{"compound": "amorphous InGaZnO4 with a low mass density of 4.75 g cm⁻³", "system": "O atom (bonded to 2 Ga and 1 Zn; 2.99 Å from the defect) at an O vacancy holding one H (charge -1; as H on metal; the missing O was bonded to 1 In, 1 Ga and 1 Zn; nearest metals In at 2.0 Å, Zn at 2.0 Å, Ga at 2.0 Å, Ga at 3.0 Å and Zn at 3.7 Å)", "method": "DFT-r2SCAN", "remark": "such values missed their lab check; a learned potential made the glass; it may ionize in a larger cell; metals trap two of the electrons, and in HSE06 such forms are almost never as stable as charge +1", "¹⁷O quadrupolar coupling constant C_Q [MHz]": 5.04, "electric field gradient asymmetry parameter": 0.33}
{"compound": "a-InGaZnO (In:Ga:Zn = 4:2:3)", "system": "O atom (bonded to 2 In and 2 Zn at 1.89 to 2.16 Å), quenched structure 4, no defects", "method": "HSE06 on r2SCAN geometries", "remark": "such values missed their lab check; a learned potential made the glass", "¹⁷O quadrupolar coupling constant C_Q [MHz]": -2.45}